Computed values

Within r2SCAN+rVV10, ScSBr (Pmmn) is found to have a theoretical density of 3.43 g/cm^3, a formation energy with respect to competing phases of -9 meV/atom and an energy of cohesion of 5.03 eV per atom. AlW2O6 (P42/mnm) was studied in SCAN, where its theoretical density equals 8.90 g/cm^3 and its density of states at the Fermi level equals 0.30 per eV per atom. ScTi15O32 (I-4m2) was studied in DFT (r2SCAN), where its theoretical density equals 3.83 g/cm^3, its formation energy with respect to competing phases equals 32 meV/atom, its energy of cohesion equals 6.72 eV per atom and its density of states at the Fermi level equals 0.27 per eV per atom. Os3Ir (P63/mmc) was studied in DFT (r2SCAN), where its theoretical density equals 22.50 g/cm^3, its formation energy with respect to competing phases equals 11 meV/atom, its energy of cohesion equals 7.87 eV per atom and its density of states at the Fermi level equals 0.62 per eV per atom.